| formula | case | method | remark | result |
|---|---|---|---|---|
| α-cristobalite SiO2(101) with 4.9 NH2 per nm² | reaction Ru(tmm)(CO)3 → Ru(tmm)(CO)2* + CO (Ru(tmm)(CO)3 = tricarbonyl(trimethylenemethane)ruthenium), 1.63 nm² cell, gas at 10 Pa | transition-state theory on optB88-vdW//r²SCAN+rVV10 | r2SCAN+rVV10 missed its lab check on sticking probabilities; a lower path may exist; the slab has a lower form; the surface is metastable, as it has a lower form | Arrhenius activation energy of the reaction from the adsorbed state (250 °C) 1.46 eV; log10 of the rate constant of the reaction from the adsorbed state in s⁻¹ (250 °C) -1.0; log10 of the reverse rate constant in s⁻¹ (250 °C) 6.3; log10 of the reaction probability per collision (250 °C) -12.4 |
| bare TiN(100) slab | reaction RuCpEt(CO)2 → Ru(C5H5)(CO)2* + Et* (RuCpEt(CO)2 = dicarbonyl(cyclopentadienyl)(ethyl)ruthenium) at a full inhibitor layer of acetylacetone (enol) (bound by Hacac → C5H7O2* + ½ H2; 3.4 per nm²), less one molecule per cell,, 1.78 nm² cell, gas at 10 Pa | transition-state theory on optB88-vdW//r²SCAN+rVV10 | not checked against measurements; its electronic state is in doubt; with estimated vibrations | Arrhenius activation energy of the reaction from the adsorbed state (250 °C) 1.03 eV; log10 of the rate constant of the reaction from the adsorbed state in s⁻¹ (250 °C) 3.8; log10 of the reverse rate constant in s⁻¹ (250 °C) 0.6; log10 of the forward rate per site in s⁻¹, ignoring the reverse reaction (250 °C) -5.2 |